Simulation summary

We ran HSE06 on the (010) surface of Mn2TiS4 [C2/m] (4.9 Å film) (remark: doubtful) and found that its EA is 5.12 eV.